DFT results

Formula	Symmetry	System	Functional	ε(1+/0) − E_v [eV]	E_c − ε(1+/0) [eV]
rutile tin(IV) oxide	P42/mnm, No. 136	O interstitial, net spin moment: 1 μB for charge +1, 0 μB for charge 0	DD-r2SCAN	1.46	2.53